Calculated properties

At the PET-OMat-S (machine-learned potential) level, Cl substituting for S (site 6 of 7) in W3MoS7Se (space group Pm) (1 in 28) (remark: doubtful: it includes the strain energy of another functional's geometry) shows a substitution energy of 0.77 eV.

According to HSE06 hybrid DFT, a neutral gallium-on-copper antisite defect in BaCu₂GaSe₄ (barium copper gallium selenide) (space group I-42m) (32-atom cell, from the pure elements) (remark: doubtful: it includes the strain energy of another functional's geometry) has a defect formation energy of -1.62 eV.

At the MACE-MPA-0 (machine-learned potential) level, ZrCuSn (space group Pnma) shows a volume of 19.1 Å³/atom.

At the r2SCAN meta-GGA level, a sulfur-on-arsenic substitution in KLi₂As (potassium lithium arsenide) (space group R-3m) (1 in 16) (remark: doubtful) shows a net spin moment of the cell of 0.000 μB and a largest spin moment on one atom of 0.000 μB.

At the r2SCAN meta-GGA level, the (100) surface of Hg3Zn2Te5 (space group C2) (10.0 Å film) shows an electron affinity of 3.97 eV.

According to HSE06 hybrid DFT, La₂CoCrO₆ (lanthanum cobalt chromium oxide) (space group R-3) has a calculated widest gap near the Fermi level of 2.950 eV, a calculated gap between filled and empty levels of 2.950 eV and a largest spin moment on one atom of 2.519 μB.

At the r2SCAN+SOC level, Si substituting for In in Sc6In2O (space group Fm-3m) (1 in 8) shows a density of states within about 0.4 eV of the Fermi level of 1.013 states/eV per atom.

At the r2SCAN meta-GGA level, a neutral bismuth-on-hafnium antisite defect in Hf₆PtBi intermetallic (space group Pm-3) (32-atom cell, from the pure elements) shows a defect formation energy of 0.97 eV.

According to DFT (PBEsol), the (11-20) facet of CoPtNiSi₃ (cobalt platinum nickel silicide) (space group R3m) (5.6 Å film) (remark: doubtful: the cells may differ in a second way, such as a distortion that only some of them made, so their differences needn't come from the stated change) has a surface energy of 1.79 J/m2.

At the HSE06 hybrid DFT level, the (100) surface of SrMgTiPt2 (space group I-4m2) (4.3 Å film) shows a density of states within about 0.2 eV of the Fermi level of 0.587 states/eV per atom.

According to HSE06 hybrid DFT, Ba₂CuWO₆ (barium copper tungsten oxide) (space group I4/mmm) (remark: doubtful: a hybrid seldom loses a moment, so this one has probably kept a false state from its start) has a calculated widest gap near the Fermi level of 2.034 eV, a calculated gap between filled and empty levels of 0.000 eV and a largest spin moment on one atom of 0.000 μB.

At the r2SCAN+rVV10+SOC level, the (001) surface of PbF3 (space group Fm-3m) (9.0 Å film) shows an ionization energy of 8.53 eV.

At the HSE06 hybrid DFT level, the (100) facet of PtCu₃ intermetallic (space group I4/mmm) (7.4 Å film) shows a work function of 4.83 eV.

At the HSE06+D3 level, Bi₂Sb₄Se₉ (space group P-1) shows a calculated band gap of 0.58 eV.

At the MN15-L level, a copper-on-chromium substitution in β-dichromium nitride (space group P-31m) (1 in 18) shows a density of states within about 0.4 eV of the Fermi level of 0.946 states/eV per atom.

According to HSE06 hybrid DFT, La4PdPS2 (space group P2/m) has a calculated band gap of 0.00 eV.